DFT results

| Crystal | Symmetry | Case | Theory | DFT-PBEsol per-axis ⟨u²⟩^(1/2) of Hg at T = 298 K [Å] |
|---|---|---|---|---|
| Hg1 Na2 Sb2 Sr1 | Pmc2<sub>1</sub> | element: Hg | PBEsol, harmonic | 0.149 |